Simulation summary

- the gas-phase protolysis ReF6 + CH3OH → Re(CH3O)F5 + HF: ωB97M-V//ωB97X-D3(BJ) (remark: this method missed its lab check on activation energies; strong spin-orbit coupling is left out) activation enthalpy at 298 K (from separated reactants, doublet path) 32.7 kJ/mol
- gas-phase protolysis Rh(C2H4)2(acac) + HBr → Rh(C2H4)2Br + Hacac, Hacac: acetylacetone (enol), acac: acetylacetonate: ωB97M-V//ωB97X-D3(BJ) (remark: this method missed its lab check on activation energies; the saddle lies below the separated products) activation enthalpy at 298 K (from separated reactants, singlet path) 12.3 kJ/mol
- bimolecular oxidative-addition reaction between Co(CH2CHCH2)(CO)2(g) and CH4(g) producing CoH(CH2CHCH2)(CH3)(CO)2(g): PW6B95-D3(BJ)//ωB97X-D3(BJ) (remark: the same calculation in ωB97M-V missed its lab check on activation energies) activation enthalpy at 298 K (from separated reactants, singlet path) 136.8 kJ/mol
- the gas-phase protolysis Ga(C2H5)2I + HI → Ga(C2H5)I2 + C2H6: CCSD(T)//ωB97X-D3(BJ) (remark: the same calculation in ωB97M-V missed its lab check on activation energies; its basis overbinds saddles with such heavy atoms, so the barrier is probably too low) activation enthalpy at 298 K (from separated reactants, singlet path) 25.4 kJ/mol
- the gas-phase insertion Pt(CH3)2(CO)2 + SiCl2 → Pt(SiCl2CH3)(CH3)(CO)2: PBE0-D3(BJ)//ωB97X-D3(BJ) (remark: the same calculation in ωB97M-V missed its lab check on activation energies) activation enthalpy at 298 K (from separated reactants, singlet path) -31.3 kJ/mol
- gas-phase protolysis Rh(EtCp)(cod) + CH3OH → Rh(CH3O)(cod) + EtCpH, EtCpH: 1-ethylcyclopentadiene, cod: 1,5-cyclooctadiene: PBE0-D3(BJ)//ωB97X-D3(BJ) (remark: the same calculation in ωB97M-V missed its lab check on activation energies; the saddle lies below the separated products) activation enthalpy at 298 K (from separated reactants, singlet path) 99.7 kJ/mol
- the gas-phase protolysis GeH(OH)3 + H2O → Ge(OH)4 + H2: PW6B95-D3(BJ)//ωB97X-D3(BJ) (remark: the same calculation in ωB97M-V missed its lab check on activation energies) activation enthalpy at 298 K (from separated reactants, singlet path) 147.9 kJ/mol
- gas-phase silylation reaction ZnCl2 + Si2Cl6 → Zn(SiCl3)Cl + SiCl4: ωB97M-V//ωB97X-D3(BJ) (remark: not checked against measurements) activation enthalpy at 298 K (from separated reactants, singlet path) 147.8 kJ/mol
- the gas-phase ligand exchange TaBr5 + SiH(CH3)3 → TaHBr4 + SiBr(CH3)3: ωB97M-V//ωB97X-D3(BJ) (remark: not checked against measurements) activation enthalpy at 298 K (from separated reactants, singlet path) 37.7 kJ/mol
- bimolecular oxidative-addition reaction between RhCl3(g) and Cl2(g) producing RhCl5(g): r2SCAN-D4//ωB97X-D3(BJ) (remark: the same calculation in ωB97M-V missed its lab check on activation energies; a ground state's spin is unsure; part of the path wasn't followed, so the barrier may be higher) activation enthalpy at 298 K (from separated reactants, triplet path) -42.1 kJ/mol
- the gas-phase ligand exchange Ti(CH3)2Cp2 + SiH2Cl2 → Ti(CH3)Cp2Cl + SiH2ClCH3: PW6B95-D3(BJ)//ωB97X-D3(BJ) (remark: not checked against measurements; part of the path wasn't followed, so the barrier may be higher) activation enthalpy at 298 K (from separated reactants, singlet path) 39.6 kJ/mol
- gas-phase protolysis Rh(EtCp)(chd) + PH3 → Rh(PH2)(chd) + EtCpH, EtCpH: 1-ethylcyclopentadiene, chd: 1,3-cyclohexadiene: PW6B95-D3(BJ)//ωB97X-D3(BJ) (remark: the same calculation in ωB97M-V missed its lab check on activation energies; the saddle lies below the separated products) activation enthalpy at 298 K (from separated reactants, singlet path) 116.1 kJ/mol
- the gas-phase protolysis GeH4 + HN(CH3)2 → GeH3N(CH3)2 + H2: CCSD(T)//ωB97X-D3(BJ) (remark: the same calculation in ωB97M-V missed its lab check on activation energies; its basis overbinds saddles with such heavy atoms, so the barrier is probably too low) activation enthalpy at 298 K (from separated reactants, singlet path) 179.5 kJ/mol
- SiF(CH3)3 + HF → SiF2(CH3)2 + CH4 (gas-phase protonolysis): CCSD(T)//ωB97X-D3(BJ) (remark: the same calculation in ωB97M-V missed its lab check on activation energies) activation enthalpy at 298 K (from separated reactants, singlet path) 135.2 kJ/mol
- formation of Mo(GeH3O)(OH)Cl2 from MoO2Cl2 and GeH4 via gas-phase addition: ωB97M-V//ωB97X-D3(BJ) (remark: not checked against measurements) activation enthalpy at 298 K (from separated reactants, singlet path) 176.4 kJ/mol
- gas-phase ligand exchange In(CH3)3 + Si(CH3)3(N(CH3)2) → In(N(CH3)2)(CH3)2 + Si(CH3)4: PW6B95-D3(BJ)//ωB97X-D3(BJ) (remark: not checked against measurements) activation enthalpy at 298 K (from separated reactants, singlet path) 113.1 kJ/mol